DFT results

At the r2SCAN level, the (100) half-Heusler TiRhSb surface (F-43m) (top layer a half-occupied layer of Rh, then TiSb, from the bulk band edges) shows a conduction band minimum below the vacuum level of 3.42 eV.